DFT results

- In4Al2N5As (space group Cm, No. 8), neutral V(N) (next to 4 In), 36-atom supercell: r²SCAN density of states within about 0.4 eV of the Fermi level 0.151 states/eV per atom